At the PET-OMAD-S (machine-learned potential) level, a neutral In-on-As antisite (site 1 of 2) in In4NAs3 (Amm2) (32-atom cell, from the pure elements) shows a formation energy of 1.51 eV.
According to r²SCAN+D3(BJ), a sheet of HfTa2Te6 (C2/m) (2 layers) has a theoretical bandgap energy of 0.00 eV.
At the DFT (r2SCAN) level, the (10$\bar{1}$0) surface of Sn$_{6}$CuAu$_{2}$Ni$_{3}$ (P$\bar{3}$1m) (6.1 Å thick film) shows a density of states within about 0.2 eV of the Fermi energy of 0.506 states/eV per atom.
According to AM05, a neutral Se vacancy in K2PdSe2 (Immm) (35-atom cell, from the pure elements) (remark: doubtful: it includes the strain energy of another functional's geometry) has a formation energy of 2.41 eV.
At the DFT (PBEsol) level, a neutral Mo vacancy in CoMo$_{2}$Ti$_{3}$ (P4/mmm) (24-atom supercell, referenced to the pure elements) shows a formation energy of 1.90 eV.
At the DFT (r2SCAN) level, Se substituting for As (next to 4 Ga) in InGa2As3 (P31m) (1 in 18) shows a lattice parameter a of 7.157 angstrom, a lattice constant c of 6.743 angstrom, an average nearest-neighbor distance at the 4-coordinate dopant site of 2.614 angstrom and a volumetric strain based on volume per atom of 1.438 %.
According to PET-OMat-S (machine-learned potential), CrHf$_{2}$N$_{3}$ (I4/mmm) has an E$_{form}$ of -1.37 eV per atom.
At the DFT (r2SCAN) level, a neutral As vacancy in Y$_{6}$As$_{2}$PS$_{3}$ (P$\bar{1}$) (36-atom supercell, referenced to the pure elements) shows a formation energy of 4.03 eV.
According to DFT (PBEsol), a neutral Cs vacancy in Cs2MoCl4I2 (I4/mmm) (36-atom cell) has a density of states within about 0.4 eV of the Fermi energy of 0.437 states/eV per atom, an electron spin polarization in an energy window around E$_{F}$ of 97.50 %, a total spin moment per cell of 7 Bohr magnetons and a highest spin magnetic moment among all atomic sites of 1.264 Bohr magnetons.
At the HISS level, the (110) surface of Al$_{5}$IrFe$_{4}$ (P4/mmm) (6.1 Å thick film) (remark: doubtful) shows a work function φ of 4.69 eV.
At the DFT (PBEsol) level, VMnB$_{6}$ (Cm) shows an E$_{form}$ of -0.41 eV per atom.
At the WC level, a neutral Se vacancy (next to 2 Cd and 2 Mg) in Cd$_{2}$MgSe$_{3}$ (Imm2) (30-site supercell) shows a theoretical largest eigenvalue gap in the neighborhood of the Fermi level of 1.623 eV and a theoretical E$_{LUMO}$ − E$_{HOMO}$ of 1.623 eV.